Computed values

At the r2SCAN level, orthorhombic NaNpO4 (space group Cmmm) shows a magnetic moment per atom of 0.00 μB per atom.
According to r2SCAN, rhombohedral Hf2C (space group R-3m) has a magnetic moment per atom of 0.00 μB per atom.
According to r²SCAN+rVV10, tetragonal potassium hydrogen fluoride has a magnetic moment per atom of 0.00 μB per atom.
According to PBEsol, hexagonal DyPt2In (space group P63/mmc) (remark: 4f moments left out) has a magnetic moment per atom of 0.00 μB per atom.
According to PBEsol, rhombohedral HfZr3N4 (space group R-3m) has a magnetic moment per atom of 0.00 μB per atom.
At the r²SCAN+rVV10 level, hexagonal CaNi2Si (space group P63/mmc) shows a magnetic moment per atom of 0.00 μB per atom.
At the r2SCAN level, tetragonal KMgIn3 (space group I-4m2) shows a magnetic moment per atom of 0.00 μB per atom.
At the HSE06+D3 level, triclinic CuTiPS5 (space group P-1) shows a magnetic moment per atom of 0.00 μB per atom.